Ir on Rh(111) at +1.5% strain and 180 °C | RPBE | d-band center εd: -2.04 eV | energy change of the most favourable swap with the second atomic layer: -0.13 eV | ΔE for CO adsorption: -1.78 eV